Computed values

r²SCAN predicts that ScRhTe (F-43m) has an E<sub>f</sub> of -1.20 eV/atom. r²SCAN predicts that CeCo₉Ge₄ (I4/mcm) has an E<sub>f</sub> of -0.19 eV/atom. r²SCAN+rVV10 gives Si2(CN2)N2 (Aea2) an E<sub>f</sub> of -0.80 eV/atom. r²SCAN gives Ho<sub>3</sub>Pd<sub>4</sub>Ge<sub>4</sub> (Immm) an E<sub>f</sub> of -0.96 eV/atom. r²SCAN predicts that Bi<sub>2</sub>O<sub>2</sub>(SO<sub>3</sub>) (P1) has an E<sub>f</sub> of -1.31 eV/atom. r²SCAN predicts that BiSc<sub>6</sub>Te<sub>4</sub> (Cmcm) has an E<sub>f</sub> of -1.06 eV/atom. r²SCAN gives LiSrPO<sub>4</sub> (P6<sub>1</sub>) an E<sub>f</sub> of -2.93 eV/atom. r²SCAN+U predicts that NdCrTeO<sub>6</sub> (P-31c) has an E<sub>f</sub> of -2.37 eV/atom. r²SCAN predicts that Ba<sub>4</sub>GaSbO<sub>8</sub> (Cmmm) has an E<sub>f</sub> of -2.59 eV/atom. r²SCAN gives dolomite (CaMg(CO<sub>3</sub>)<sub>2</sub>) an E<sub>f</sub> of -2.33 eV/atom. Measurements on it find a formation enthalpy of -2.411 eV/atom (298.15 K). r²SCAN gives LaRhAl (Pnma) an E<sub>f</sub> of -0.86 eV/atom. r²SCAN+rVV10 gives BaTl<sub>3</sub> (P6<sub>3</sub>/mmc) an E<sub>f</sub> of -0.40 eV/atom. r²SCANh predicts that K<sub>2</sub>FeO<sub>4</sub> (Pnma) has an E<sub>f</sub> of -1.46 eV/atom. When it is measured, the formation enthalpy is -1027 kJ/mol. r²SCAN predicts that cubic antiperovskite La<sub>3</sub>AlN has an E<sub>f</sub> of -0.88 eV/atom. PBEsol predicts that Ni<sub>3</sub>Sn<sub>4</sub> (C2/m) has an E<sub>f</sub> of -0.28 eV/atom. In experiments on Ni3Sn4 (C2/m), the formation enthalpy is -168 kJ/mol (298 K). r²SCAN gives SrPdIn<sub>3</sub> (Pnma) an E<sub>f</sub> of -0.59 eV/atom.